Simulation summary

Calculations on the recoil ejection of SiHCl2 from the surface of HCl-modified H-Si(111) (originally one H on each top Si, 5.2 HCl/nm² added) (center-of-mass impulse on SiHCl<sub>2</sub> along the outward normal, with its Si atom 2.82 Å below the highest atom and 1 Si-Si bond to the substrate, cell area 1.15 nm², T = 0 K) with r²SCAN (remark: Bader's method divides the host's own bonds unreliably) yield a Bader charge of the kicked Si (before the kick) of 1.87 e and a mean Bader charge of the Si bonded to it (before the kick) of 0.65 e.